Simulation summary

formula  symmetry  theory  result
tetragonal W2Ge  P4/mmm  DFT-r2SCAN  D_calc 15.76 g cm⁻³; electronic density of states at the Fermi level N(EF) 0.30 per eV per atom
Cu2MgHfO4  P2/m  DFT-r2SCAN  D_calc 6.58 g cm⁻³; E_hull (compound itself excluded from the hull) 62 meV atom⁻¹; atomisation energy per atom 5.71 eV atom⁻¹